First-principles data

monoclinic C₁₄H₈CdN₄O₄ (space group P2₁/c, No. 14) by r2SCAN+rVV10 => Pugh's ratio B/G 2.70, speed of sound (longitudinal) 4.99 km/s, shear-wave speed c_s 2.48 km/s, average speed of sound 2.79 km/s, T_D 384 K, minimum lattice thermal conductivity 1.2 W/m-K
Sc5CuIn4 (space group P4/mmm) by r2SCAN (remark: metallic, and in good metals electrons carry most of the heat) => Pugh's ratio B/G 1.91, speed of sound (longitudinal) 4.69 km/s, shear-wave speed c_s 2.60 km/s, average speed of sound 2.90 km/s, T_D 311 K, minimum lattice thermal conductivity 0.72 W/m-K
orthorhombic AlPtCa (space group Pbcm, No. 57) by r2SCAN (remark: metallic, and in good metals electrons carry most of the heat) => Pugh's ratio B/G 2.33, speed of sound (longitudinal) 4.21 km/s, shear-wave speed c_s 2.20 km/s, average speed of sound 2.46 km/s, T_D 267 K, minimum lattice thermal conductivity 0.63 W/m-K
Sb2F7 (space group P21/m) by r2SCAN+rVV10 => Pugh's ratio B/G 2.06, speed of sound (longitudinal) 3.04 km/s, shear-wave speed c_s 1.65 km/s, average speed of sound 1.84 km/s, T_D 223 K, minimum lattice thermal conductivity 0.59 W/m-K
monoclinic Ir₂O₅ (space group C2/c, No. 15) by r2SCAN (remark: metallic, and in good metals electrons carry most of the heat) => Pugh's ratio B/G 1.92, speed of sound (longitudinal) 5.57 km/s, shear-wave speed c_s 3.09 km/s, average speed of sound 3.44 km/s, T_D 466 K, minimum lattice thermal conductivity 1.4 W/m-K
tetragonal Bi₃Ba₅O (space group I4/mcm, No. 140) by r2SCAN+rVV10 => Pugh's ratio B/G 1.43, speed of sound (longitudinal) 2.95 km/s, shear-wave speed c_s 1.77 km/s, average speed of sound 1.96 km/s, T_D 173 K, minimum lattice thermal conductivity 0.32 W/m-K
double perovskite BiLuSr₂O₆ by r2SCAN => Pugh's ratio B/G 1.85, speed of sound (longitudinal) 5.57 km/s, shear-wave speed c_s 3.12 km/s, average speed of sound 3.48 km/s, T_D 424 K, minimum lattice thermal conductivity 1.1 W/m-K
YZr (space group Pbcm) by r2SCAN (remark: metallic, and in good metals electrons carry most of the heat) => Pugh's ratio B/G 1.92, speed of sound (longitudinal) 4.18 km/s, shear-wave speed c_s 2.32 km/s, average speed of sound 2.58 km/s, T_D 252 K, minimum lattice thermal conductivity 0.53 W/m-K
orthorhombic Ru₂LaP (space group Cmcm, No. 63) by r2SCAN (remark: metallic, and in good metals electrons carry most of the heat) => Pugh's ratio B/G 2.34, speed of sound (longitudinal) 5.17 km/s, shear-wave speed c_s 2.70 km/s, average speed of sound 3.02 km/s, T_D 341 K, minimum lattice thermal conductivity 0.85 W/m-K
orthorhombic ZnIr₂Ni₅ (space group Fmm2, No. 42) by r2SCAN (remark: metallic, and in good metals electrons carry most of the heat) => Pugh's ratio B/G 2.76, speed of sound (longitudinal) 5.12 km/s, shear-wave speed c_s 2.53 km/s, average speed of sound 2.84 km/s, T_D 371 K, minimum lattice thermal conductivity 1.1 W/m-K
monoclinic Zn₂Au₈Ca (space group C2/m, No. 12) by r2SCAN (remark: metallic, and in good metals electrons carry most of the heat) => Pugh's ratio B/G 4.46, speed of sound (longitudinal) 3.09 km/s, shear-wave speed c_s 1.28 km/s, average speed of sound 1.45 km/s, T_D 166 K, minimum lattice thermal conductivity 0.46 W/m-K
hexagonal RuTi₆Te₂ (space group P6̄2m, No. 189) by r2SCAN (remark: metallic, and in good metals electrons carry most of the heat) => Pugh's ratio B/G 2.20, speed of sound (longitudinal) 5.59 km/s, shear-wave speed c_s 2.97 km/s, average speed of sound 3.32 km/s, T_D 379 K, minimum lattice thermal conductivity 0.94 W/m-K
Sr2MgGa3Sn4 (space group P-4m2) by r2SCAN (remark: metallic, and in good metals electrons carry most of the heat) => Pugh's ratio B/G 3.71, speed of sound (longitudinal) 3.38 km/s, shear-wave speed c_s 1.51 km/s, average speed of sound 1.70 km/s, T_D 169 K, minimum lattice thermal conductivity 0.40 W/m-K
tetragonal ZnNi₉Sb₂ (space group P4/mmm, No. 123) by r2SCAN (remark: metallic, and in good metals electrons carry most of the heat) => Pugh's ratio B/G 2.21, speed of sound (longitudinal) 5.59 km/s, shear-wave speed c_s 2.97 km/s, average speed of sound 3.32 km/s, T_D 432 K, minimum lattice thermal conductivity 1.2 W/m-K
La3IrGa3Si2 (space group P-62m) by r2SCAN (remark: metallic, and in good metals electrons carry most of the heat) => Pugh's ratio B/G 1.95, speed of sound (longitudinal) 4.32 km/s, shear-wave speed c_s 2.38 km/s, average speed of sound 2.66 km/s, T_D 282 K, minimum lattice thermal conductivity 0.64 W/m-K
SrPt2InSb (space group P21/m) by r2SCAN (remark: metallic, and in good metals electrons carry most of the heat) => Pugh's ratio B/G 4.37, speed of sound (longitudinal) 3.49 km/s, shear-wave speed c_s 1.46 km/s, average speed of sound 1.65 km/s, T_D 173 K, minimum lattice thermal conductivity 0.44 W/m-K